Computed values

Crystal & Case & Functional & Remark & Mean cation Bader charge in cation layer 1 (counted from the surface, mean of both faces) [e] & Mean cation Bader charge in cation layer 2 (counted from the surface, mean of both faces) [e] & Mean cation Bader charge in cation layer 3 (counted from the surface, mean of both faces) [e] \\
\hline
freestanding (100)-oriented antipolar Pbca Hf$_{0.5}$Zr$_{0.5}$O$_{2}$ thin film with a thickness of 6 cation layers & indexed with a = 10.0 Å, b = 5.2 Å, c = 5.1 Å, Hf and Zr on alternating planes, each surface with 2 added O in peroxide form per 27 Å² & r²SCAN+rVV10 & not checked against measurements & 2.59 & 2.67 & 2.67 \\
a free-standing (111) film of 5 cation layers cut from cubic (fluorite, Fm-3m) CeO2 & with 3 × (O replaced by NH) on each face per 51 Å² cell & r²SCAN+rVV10 & not checked against measurements & 2.31 & 2.39 & 2.39 \\